Simulation summary

## Br/Si(001)-(2×1), Br-covered everywhere but the reaction site, reaction SiHCl3(g) → SiHCl2* + Cl* (dissociative adsorption) at the two atoms of one dimer (bare Si and bare Si), 2.36 nm² slab cell
transition-state theory on HSE06-D3(BJ)//r2SCAN+rVV10 with a ωB97M-V cluster correction results
remark: r2SCAN+rVV10 missed its lab check on barriers
log10[k(800 °C)/s⁻¹], starting from the adsorbed state: 10.1
log10[k(1000 °C)/s⁻¹], starting from the adsorbed state: 10.4